First-principles data

Compound	Space group	Case	Method	Remark	Result
Al2Au2Sr	#129	neutral Al on the Au site (Al(Au)) (5-fold site), 40-atom supercell, referenced to the pure elements	hybrid DFT (HSE06)	doubtful: it includes the strain energy of another functional's geometry	formation energy E_f 1.0 eV
Zn4PdPt2	#139	Ag substituting for Zn (Ag(Zn)), substituted fraction x = 1/16	DFT (r2SCAN)	-	unit-cell edge length a 6.190 Å; unit-cell parameter c 5.703 Å; mean dopant-site bond length (CN = 12) 2.847 Å; relative change in mean atomic volume 1.041 %
AgInZrTe3	P21/m	(010) surface, 8.2 Å film	DFT (PBEsol)	-	valence band maximum below the vacuum level 5.0 eV
AlMg2NaSe4	#121	-	WC	-	shear modulus (VRH average) 11.27 GPa; Hill-averaged Young's modulus 30.70 GPa; C11 65.55 GPa; C12 33.71 GPa; C13 36.57 GPa; C33 33.25 GPa
Ir2FeTi3	#123	(101) surface plane, film 11.2 angstroms in thickness	r2SCAN+rVV10	-	surface formation energy 3.1 J/m2
SrPO3F	#14	S substituting for F (S(F)), substituted fraction x = 1/4	DFT (r2SCAN)	-	unit-cell edge length a 6.789 Å; b lattice parameter 7.114 Å; unit-cell parameter c 8.937 Å; ⟨d_NN⟩ at the dopant site 2.062 Å; relative change in mean atomic volume 5.395 %
Sc6AgTe2	P-62m	neutral Ag-on-Te antisite, 27-atom cell, from the pure elements	DFT (LDA)	doubtful: it includes the strain energy of another functional's geometry	formation energy E_f 2.9 eV
CrMo	-	slab model of the (110) surface, ≈10 Å thick, Cr → Fe substitution at the outermost Cr sites	DFT (PBEsol)	-	average nearest-neighbor distance 2.500 Å; separation of the outermost nuclei along the surface normal 8.425 Å; distance from a substituted site to the nearest host atom in the film 2.421 Å